Computed values

Calculations on Al3Ru2 (P-3m1) with LDA yield a formation energy of -0.45 eV/atom.

With WC, we obtain for Au3AgPd6Sb2 (Cm) a formation energy of -0.20 eV/atom.

With r2SCAN+rVV10, we obtain for CdZn5MgSe7 (Cm) a formation energy of -0.89 eV/atom.

With PBEsol, we obtain for Ni4CaS2O6 (P-3m1) a formation energy of -0.99 eV/atom.

With HSE06, we obtain for BiLiNa3Cs2As (Pm) a formation energy of -0.46 eV/atom.

With HSE06, we obtain for Ru4NiPd3Si4 (I-42m) (remark: doubtful) a formation energy of -0.47 eV/atom.

With optPBE-vdW, we obtain for Ti3Si4 (I4/mmm) a formation energy of -0.28 eV/atom.

With AM05, we obtain for MoHfTiC3 (Imm2) a formation energy of -0.63 eV/atom.